Simulation summary

At the GGA-PBEsol level, LiTaF6 (Fm-3m) (cell parameters taken from LiVF6) shows a minimum optical phonon frequency ω_min at the Γ point (imaginary modes negative) of -77.08 cm^-1, an orientationally averaged electronic relative permittivity εr,∞ of 2.143, a n∞ (orientational average) of 1.464 and a birefringence n∥ − n⊥ relative to the optic axis of 0.000.
At the rev-vdW-DF2 level, GaBNAs (P-6m2) (under 1.5 GPa) shows a minimum optical phonon frequency ω_min at the Γ point (imaginary modes negative) of 18.08 cm^-1.